DFT-r2SCAN run on Zr(AsO4)F in C2/m finished: total (electronic + ionic) dielectric constant = 12.5
r2SCAN and r2SCAN+rVV10 run on AuAl5Te8 in P-42m finished: total (electronic + ionic) dielectric constant = 10.5
DFT-r2SCAN run on ordered Mg0.5Zn0.5O in P3m1 finished: total (electronic + ionic) dielectric constant = 7.2
DFT-r2SCAN run on stannite Cu2ZnGeS4 in I-42m finished: total (electronic + ionic) dielectric constant = 10.5
r2SCAN and r2SCAN+rVV10 run on chalcopyrite LiGaTe2 finished: total (electronic + ionic) dielectric constant = 9.0
r2SCAN and r2SCAN+rVV10 run on Cs2Hg3I8·H2O in Cm finished: total (electronic + ionic) dielectric constant = 9.1
DFT-r2SCAN run on AgGaSeS in I212121 finished: total (electronic + ionic) dielectric constant = 10.1
DFT-r2SCAN run on KLa2NbO6 in C2/m finished: total (electronic + ionic) dielectric constant = 14.6
r2SCAN and r2SCAN+rVV10 run on Li3VO4·8H2O in P1 finished: total (electronic + ionic) dielectric constant = 5.2
DFT-r2SCAN run on Ba2V2O7 in P-1 finished: total (electronic + ionic) dielectric constant = 10.2; vs experiment: static permittivity 7 (ceramic, microwave frequency)
r2SCAN+rVV10 and HSE06 run on C14H8CuF4N4O4 in P-1 finished: total (electronic + ionic) dielectric constant = 3.5
r2SCAN and r2SCAN+rVV10 run on AsTeS2 in P1 finished: total (electronic + ionic) dielectric constant = 9.4
DFT-r2SCAN run on BaAu2P4 in Fddd finished: total (electronic + ionic) dielectric constant = 19.7
r2SCAN+U and HSE06 run on Ti3V2W(PO4)6 in R3 finished: total (electronic + ionic) dielectric constant = 9.2
DFT-r2SCAN run on Pb2OClF in Cmme finished: total (electronic + ionic) dielectric constant = 24.0
r2SCAN+U and HSE06 run on Ba3CaMo2O9 in C2 finished: total (electronic + ionic) dielectric constant = 30.2